Calculations on a single Ir adatom on uncoated GaN(10-10) with DFT (PBEsol) (remark: the same calculation in r2SCAN+rVV10 missed its lab check on barriers; assumes that the spin changes freely along the path) yield a hopping diffusion barrier in the easiest direction of 0.844 eV and a hopping diffusion barrier in the second easiest direction of 1.777 eV.
With optB88-vdW//rev-vdW-DF2, we obtain for the decomposition of adsorbed Mo(NH3)(CO)5 to adsorbed Mo(NH3)(CO)4 and CO over the Mo/N-terminated (001) surface of β-Mo2N (remark: this method puts whole depositions too far uphill) a reaction energy (each species adsorbed separately) of -0.96 eV.
With PBEsol ΔSCF on r2SCAN+rVV10 geometries, we obtain for a surface O atom (bonded to H and Al, and to Si of the adsorbate; donating an H bond to O; 0.3 Å above the adsorbate-free surface's top heavy atom) beside intact adsorbed SiCl2 on (0001)-oriented α-Al2O3 with its surface hydroxylated to 15.3 bridging OH per nm² (coverage 0.73 per nm²) (remark: its lab check passed, but had no case like this) a core-level O 1s binding energy (from the vacuum level of the adsorbate-free surface, calibrated to one measured line) of 536.51 eV and a core-level O 1s binding-energy shift (relative to the substrate's own line) of 2.17 eV.
With PBEsol on rescaled r2SCAN geometries, we obtain for the C-S pair (interstitial C and S on Cu's site) in Cu in Fm-3m (108-site supercell) (remark: not checked against measurements) a binding energy (of the most stable configuration found, positive if they attract) of 0.065 eV.
With transition-state theory on RPBE//r2SCAN+rVV10, we obtain for the ligand transfer F* + AlCl2(CH3) → Cl* + AlFCl(CH3), which hands Cl to a top Hf atom (originally bonded to 5 F and 1 O) on amorphous HfO2 with 6.7 F per nm² (1.19 nm² cell) (remark: r2SCAN+rVV10 missed its lab check on barriers; a higher saddle may lie on the way; one patch of a glass that a learned potential made; the products lie above the transition state; the surface is metastable, as it has a lower form; this method's largest rise lies between other states) a log10 of the rate constant of crossing the barrier in s⁻¹ (from the adsorbed state, 150 °C) of 8.1, a log10 of the rate constant of crossing the barrier in s⁻¹ (from the adsorbed state, 250 °C) of 8.9 and a log10 of the rate constant of crossing the barrier in s⁻¹ (from the adsorbed state, 350 °C) of 9.5.
Calculations on substitutional Ti on the Cd site (Ti_{Cd}) in hexagonal CdSe with DD-RSH-CAM (remark: unreliable, as a larger cell changes the relaxation energy greatly; this method missed its lab check on levels) yield a mean phonon energy (hole capture at charge 0) of 23 meV.
Calculations on antipolar orthorhombic (Pbca) HfO2 with uncompensated vacancies on 1.56% of the O sites (stress-free, Hf32O63 cell) with HSE06 on r2SCAN+rVV10 geometries (remark: not checked against measurements) yield a highest filled level relative to the polar Pca21 phase's (aligned at the anions) of -0.02 eV and a lowest empty level relative to the polar Pca21 phase's (aligned at the anions) of -0.01 eV.
Calculations on the aqueous cleavage of the Sn-O bond of Sn(OH)3-OSn(OH)3 (a cluster model of SnO2) by acid hydrolysis with H3O⁺ (1 further explicit water, etchant at 1 mol/L, hydrolysis) with ωB97M-V/SMD//B3LYP-D4 (remark: this method missed its lab check; includes the metal's uptake of water; the metal may hold too few waters; with so few waters the separated reactants lie too high, so the etchant seems too reactive; forms with a further bridge, which can be much lower, were left out) yield a Gibbs energy of the reactant complex relative to the separated reactants (25 °C) of -48.8 kJ/mol, a Gibbs energy of the transition state relative to the separated reactants (Sn-O breaks, 25 °C) of -14.0 kJ/mol and a Gibbs energy of the product complex relative to the separated reactants (25 °C) of -15.5 kJ/mol.
Calculations on the reaction Co(CH2CHCH2)(CO)* → Co(CH2CHCH2)* + CO* on Co/Si-terminated CoSi(100) with rev-vdW-DF2 (remark: this method puts whole depositions too far uphill) yield a reaction energy (each species adsorbed separately) of -0.12 eV.
With B3LYP-D4/C-PCM, we obtain for the third transition state in the aqueous cleavage of the B-O bond of B(OH)2-OSi(OH)3 (a cluster model of borosilicate glass) by NH2OH (by its O) (3 further explicit waters, etchant at 1 mol/L, associative path; at this point: B-O breaks) a B-O distance (bond to the leaving group) of 1.867 Å and a magnitude of the imaginary frequency of 168 cm-1.
Calculations on the homogeneous gas reaction Al(CH3)2Cl + SiH2 → Al(SiH2Cl)(CH3)2 (bond insertion) with CCSD(T)//ωB97X-D3(BJ) (remark: the same calculation in ωB97M-V missed its lab check on activation energies) yield a transition-state enthalpy at 298 K (relative to the separated reactants, singlet path, step 2 of 2) of -137.3 kJ/mol.
With RPBE//rev-vdW-DF2, we obtain for the reaction Al(CH3)Cl2* → Al(CH3)Cl* + Cl* on Al/Ir-terminated IrAl(110) (remark: this method puts whole depositions too far uphill) a reaction energy (each species adsorbed separately) of 0.03 eV.